DFT results

r²SCAN run on Zr2Ru3PdSi3 (space group Amm2), (110) surface, 3.5 Å film (remark: doubtful) finished: density of states within about 0.2 eV of the Fermi level = 0.652 states/eV per atom
GGA-PBEsol run on GaNiTa (space group P-6m2), (11-20)-oriented surface, thickness t = 10.3 Å finished: density of states within about 0.2 eV of the Fermi level = 0.823 states/eV per atom
PBEsol+SOC run on LiUN2 (space group I41/amd), (001) surface, 13.8 Å film (remark: doubtful) finished: density of states within about 0.2 eV of the Fermi level = 1.232 states/eV per atom, largest spin moment on one atom = 0.786 μB, largest orbital moment on one atom, in size = 0.874 μB
rMS-RPBEl run on PtIrTiMg (space group I-4m2), (100)-oriented surface, thickness t = 8.3 Å finished: density of states within about 0.2 eV of the Fermi level = 0.699 states/eV per atom
r²SCAN run on CuPdMg3 (space group Cmcm), (100)-oriented surface, thickness t = 6.7 Å (remark: doubtful) finished: density of states within about 0.2 eV of the Fermi level = 0.361 states/eV per atom
LDA run on PdAu4In (space group C2/m), (100) surface, 4.3 Å film (remark: doubtful) finished: density of states within about 0.2 eV of the Fermi level = 0.348 states/eV per atom
PBEsol+U run on MnSmSi (space group P4/nmm) finished: density of states within about 0.2 eV of the Fermi level = 0.946 states/eV per atom, spin polarisation near the Fermi level = -19.82 %, largest spin moment on one atom = 5.715 μB
GGA-PBEsol run on Fe3Pt4Ni2 (space group C2/m), (100) surface, 11.8 Å film finished: density of states within about 0.2 eV of the Fermi level = 1.056 states/eV per atom, spin polarisation near the Fermi level = -45.36 %
r²SCAN run on LaCuIn2 (space group Cmcm), (100) surface, 9.0 Å film finished: density of states within about 0.2 eV of the Fermi level = 0.524 states/eV per atom
vdW-DF3-opt1 run on Cu2RhHf3, (110) surface slab, t_film ≈ 9 Å, surface ∥ parent {110}_cubic, outermost Cu → Ni finished: density of states within about 0.2 eV of the Fermi level = 0.878 states/eV per atom
GGA-PBEsol run on NbPt, (100) film, about 9 Å thick, with Ta for the outermost Nb finished: density of states within about 0.2 eV of the Fermi level = 1.017 states/eV per atom
HSE run on CuSr2Si (space group R3m), (11-20)-oriented surface, thickness t = 6.2 Å finished: density of states within about 0.2 eV of the Fermi level = 0.394 states/eV per atom
optPBE-vdW run on CuTiHf, (110) surface slab, slab thickness of about 11 Å finished: density of states within about 0.2 eV of the Fermi level = 1.101 states/eV per atom
GGA-PBEsol run on Pd2Pt3 (space group I4/mmm), (110)-oriented surface, thickness t = 7.8 Å finished: density of states within about 0.2 eV of the Fermi level = 1.747 states/eV per atom
LDA run on Mo3GeSi5 (space group Imm2) finished: density of states within about 0.2 eV of the Fermi level = 0.094 states/eV per atom
vdW-DF2 run on Sc5SbSe5, (100) film, about 12 Å thick (on the ordered crystal's own axes), with In for the outermost Sc finished: density of states within about 0.2 eV of the Fermi level = 0.191 states/eV per atom
HSE run on BiRu2O6 (space group P-31m), (11-20)-oriented surface, thickness t = 10.4 Å finished: density of states within about 0.2 eV of the Fermi level = 0.300 states/eV per atom
MS-PBEl run on marcasite-type NiSe2 (space group Pnnm), (100) surface, 7.3 Å film finished: density of states within about 0.2 eV of the Fermi level = 0.830 states/eV per atom
r²SCAN run on In2Y3La (space group Pmc2_1), (110)-oriented surface, thickness t = 4.7 Å finished: density of states within about 0.2 eV of the Fermi level = 1.033 states/eV per atom
r²SCAN run on Ni5HfSc4 (space group P4/mmm), (110)-oriented surface, thickness t = 8.8 Å finished: density of states within about 0.2 eV of the Fermi level = 0.672 states/eV per atom
r²SCAN run on SnPd2Hf, (110) surface slab, thickness ≈ 9 Å, Zr substituted for the outermost Hf finished: density of states within about 0.2 eV of the Fermi level = 0.586 states/eV per atom
HSEsol+SOC run on NbTiHfN3 (space group P3m1), (11-20)-oriented surface, thickness t = 4.6 Å finished: density of states within about 0.2 eV of the Fermi level = 0.342 states/eV per atom
r2SCAN+D3(BJ)-ATM run on ScCuB (space group Cmcm), (100) surface, 3.4 Å film finished: density of states within about 0.2 eV of the Fermi level = 0.975 states/eV per atom
rVV10 run on Fe3Si (space group P63/mmc), (0001) surface, 4.1 Å film finished: density of states within about 0.2 eV of the Fermi level = 1.157 states/eV per atom, spin polarisation near the Fermi level = -6.86 %, largest spin moment on one atom = 2.106 μB, magnetocrystalline anisotropy (positive for an easy axis) = 0.351 meV/atom, magnetocrystalline anisotropy per area of the film (positive for an easy axis) = 2.069 mJ/m², orbital moment of the most magnetic element = 0.054 μB